First-principles data

PBEsol run on PdNiF6 in R-3, spins 90° spiral finished: mean distance to the nearest neighbour = 1.933 Å
r2SCAN run on PtLi8 in I4/mmm (remark: doubtful) finished: mean distance to the nearest neighbour = 2.642 Å, lattice constant a = 8.661 Å, lattice constant c = 4.064 Å, mean distance from the Pt site to its 12 nearest neighbours = 2.718 Å
PBEsol run on Ir₂Au₃PtFe₂ in Pmmm, #47, under biaxial strain of +1.6% in the (010) plane, other dimensions fixed finished: mean distance to the nearest neighbour = 2.749 Å, shortest distance from Au to its first shell of neighbours = 2.753 Å, longest distance from Au to its first shell of neighbours = 2.818 Å
r2SCAN run on SnCu₂Pd₂ in C2/m, #12, under biaxial strain of +3% in the (001) plane, other dimensions fixed finished: mean distance to the nearest neighbour = 2.658 Å, shortest distance from Pd to its first shell of neighbours = 2.720 Å, longest distance from Pd to its first shell of neighbours = 2.972 Å
r2SCAN run on Cu4In3Sn3 in P3m1, on the lattice of Au4In3Sn3 finished: mean distance to the nearest neighbour = 2.740 Å, mean distance from the Cu site to its 8 nearest neighbours = 2.853 Å
r2SCAN run on Rh₈IrRuV₂ in C2/m, #12, [100], [010] shear strain component = +1.2% finished: mean distance to the nearest neighbour = 2.636 Å, shortest distance from V to its first shell of neighbours = 2.633 Å, longest distance from V to its first shell of neighbours = 2.695 Å
r2SCAN run on AlCoSrO₆ in P-31c, #163, at the lattice parameters of SrCoGaO₆ finished: mean distance to the nearest neighbour = 1.921 Å, mean distance from the Al site to its 6 nearest neighbours = 1.900 Å
PBEsol run on Ni₂GdP₂ in I4/mmm, #139, uniaxial ε_[100] = +1.6%, ε⊥ = 0 finished: mean distance to the nearest neighbour = 2.399 Å, shortest distance from Ni to its first shell of neighbours = 2.253 Å, longest distance from Ni to its first shell of neighbours = 2.275 Å
r2SCAN run on Cr₃BaO₄ in Cmmm, #65, at the lattice parameters of BaMn₃O₄ finished: mean distance to the nearest neighbour = 2.085 Å, mean distance from the Cr site to its 4 nearest neighbours = 1.988 Å
r2SCAN run on copper cadmium tin selenide (Cu₂CdSnSe₄) in Pmm2, #25, [001], [010] shear strain component = +1.5% finished: mean distance to the nearest neighbour = 2.453 Å, shortest distance from Se to its first shell of neighbours = 2.391 Å, longest distance from Se to its first shell of neighbours = 2.719 Å
r2SCAN run on Ni₃CuPt₆Ru₆ in Fmm2, #42, at the lattice parameters of Ru₆Co₆CuNi₃ finished: mean distance to the nearest neighbour = 2.523 Å, mean distance from the Pt site to its 12 nearest neighbours = 2.576 Å
PBEsol run on Os4Al in I4/m, on the lattice of Fe4Al finished: mean distance to the nearest neighbour = 2.419 Å, mean distance from the Os site to its 12 nearest neighbours = 2.537 Å
HSE06 run on ordered W₀.₅Mo₀.₅O₃ in R3m, #160, under biaxial strain of -1.5% in the (0001) plane, other dimensions fixed finished: mean distance to the nearest neighbour = 1.761 Å, shortest distance from Mo to its first shell of neighbours = 1.751 Å, longest distance from Mo to its first shell of neighbours = 1.751 Å
r2SCAN run on ordered Mg₀.₂Hg₀.₈S₀.₄Se₀.₆ in R3m, #160, under biaxial strain of -2.25% in the (0001) plane, other dimensions fixed finished: mean distance to the nearest neighbour = 2.550 Å, shortest distance from S to its first shell of neighbours = 2.483 Å, longest distance from S to its first shell of neighbours = 2.550 Å
PBEsol run on CoRh₅ in P-3m1, #164, under biaxial strain of +1% in the (0001) plane, other dimensions fixed finished: mean distance to the nearest neighbour = 2.618 Å, shortest distance from Rh to its first shell of neighbours = 2.561 Å, longest distance from Rh to its first shell of neighbours = 2.697 Å
r2SCAN run on Pt₄YCa₃ in I4/mmm, #139, uniaxial ε_[001] = +1.5%, ε⊥ = 0 finished: mean distance to the nearest neighbour = 2.993 Å, shortest distance from Ca to its first shell of neighbours = 2.977 Å, longest distance from Ca to its first shell of neighbours = 3.563 Å